First-principles data

With r2SCAN+rVV10 shifted to the HSE06 gap, we obtain for RuBrCl5 in C2/c a coefficient of direct absorption for 589 nm light of 13 per μm.
With r2SCAN+rVV10 shifted to the HSE06 gap, we obtain for Y2SiAt2 in R-3m a coefficient of direct absorption for 589 nm light of 30 per μm.
Calculations on (NO2)RhF6 in P2/m with r2SCAN+rVV10 shifted to the HSE06 gap yield a coefficient of direct absorption for 589 nm light of 2.2 per μm.
With r2SCAN+rVV10 shifted to the HSE06 gap, we obtain for C18H8B2N4O4 in P-1 a coefficient of direct absorption for 589 nm light of 5.0 per μm.
With r2SCAN+U shifted to the HSE06 gap, we obtain for La4MgTi3O12 in P-1 a coefficient of direct absorption for 589 nm light of 5.4 per μm.
With r2SCAN+rVV10 shifted to the HSE06 gap, we obtain for C24H8O6 in P21/c a coefficient of direct absorption for 589 nm light of 51 per μm.
Calculations on SnNSe in P21/c with r2SCAN+rVV10 shifted to the HSE06 gap yield a coefficient of direct absorption for 589 nm light of 12 per μm.
Calculations on Li4GeIrO6 in C2 with r2SCAN shifted to the HSE06 gap yield a coefficient of direct absorption for 589 nm light of 27 per μm.
With r2SCAN+rVV10 shifted to the HSE06 gap, we obtain for Cs2NaAmI6 in Fm-3m a coefficient of direct absorption for 589 nm light of 9.7 per μm and an ideal solar cell efficiency for a 0.5 μm thick absorber with direct absorption only of 22.7 %.
Calculations on La2Fe2S5 in Cmc21 with r2SCAN shifted to the HSE06 gap yield a coefficient of direct absorption for 589 nm light of 32 per μm.
Calculations on NaBC in P-6m2 with r2SCAN shifted to the HSE06 gap yield a coefficient of direct absorption for 589 nm light of 11 per μm.
With r2SCAN+rVV10 shifted to the HSE06 gap, we obtain for Cs2(C6HO4Cl2)2(C6H2O4Cl2)·6H2O in P-1 a coefficient of direct absorption for 589 nm light of 14 per μm.
With r2SCAN shifted to the HSE06 gap, we obtain for PdAuTeO6 in C2/c a coefficient of direct absorption for 589 nm light of 13 per μm.
With r2SCAN shifted to the HSE06 gap, we obtain for CsMnRu2O8 in P-1 a coefficient of direct absorption for 589 nm light of 24 per μm.
Calculations on SrAg(CO3)2 in C2/c with r2SCAN shifted to the HSE06 gap yield a coefficient of direct absorption for 589 nm light of 32 per μm.
With r2SCAN shifted to the HSE06 gap, we obtain for CaAg(CO3)2 in C2/c a coefficient of direct absorption for 589 nm light of 25 per μm.
Calculations on Sr6CrN5 in P63/mcm with r2SCAN shifted to the HSE06 gap yield a coefficient of direct absorption for 589 nm light of 5.9 per μm.
Calculations on K2FeSe2 in Ibam with r2SCAN+rVV10 shifted to the HSE06 gap yield a coefficient of direct absorption for 589 nm light of 18 per μm.
With r2SCAN+rVV10 shifted to the HSE06 gap, we obtain for K3HfS3 in C2/m a coefficient of direct absorption for 589 nm light of 4.3 per μm.
With r2SCAN+U shifted to the HSE06 gap, we obtain for AgV2(P2O7)2 in P-1 a coefficient of direct absorption for 589 nm light of 4.2 per μm.
Calculations on Ca2EuV2O8 in R-3m with r2SCAN shifted to the HSE06 gap yield a coefficient of direct absorption for 589 nm light of 13 per μm.
With r2SCAN shifted to the HSE06 gap, we obtain for Bi2RuO6 in C2/m a coefficient of direct absorption for 589 nm light of 43 per μm.
Calculations on GeVMoO6 in Pc with r2SCAN+U shifted to the HSE06 gap yield a coefficient of direct absorption for 589 nm light of 13 per μm.
With r2SCAN shifted to the HSE06 gap, we obtain for CaCoN3 in C2/m a coefficient of direct absorption for 589 nm light of 8.0 per μm.